## tetragonal calcium tungstate, Ru$_{\mathrm{Ca}}$ defect, sublattice concentration 1/8
r²SCAN+rVV10 results
total magnetization of the cell: 4 μ_B
largest local magnetic moment (spin contribution): 3.178 μ_B

## GeAs$_{2}$Te$_{4}$ (R$\bar{3}$m, rhombohedral), Ti$_{\mathrm{Ge}}$ defect, sublattice concentration 1/4
GGA-PBEsol results
total magnetization of the cell: 0.000 μ_B
largest local magnetic moment (spin contribution): 0.000 μ_B